{"compound": "C54 TiSi2 with Mn substituted on Ti sites at the (113) twin boundary", "system": "one solute atom per 0.72 nm², with a the shortest axis and c the longest", "method": "RPBE", "remark": "not checked against measurements", "solute segregation energy to the energetically preferred site from a substitutional site in bulk TiSi2 (negative if bound) [eV]": -0.98}
{"compound": "substitutional Ni on the Si site at the coherent C54 TiSi2(001)/O-terminated α-quartz SiO2(0001) interface", "system": "substituting for Si 1.3 Å from the interface plane, one solute atom per 0.59 nm², matched at 1:1 surface cells, rotated by 0.1°, SiO2 strained by -2.9% and -3.4%, with a the shortest axis and c the longest", "method": "r2SCAN meta-GGA", "remark": "not checked against measurements; an idealized interface, with no sites tried inside the SiO2", "segregation energy relative to a substitutional site in bulk TiSi2 (negative = favorable segregation) [eV]": -1.36}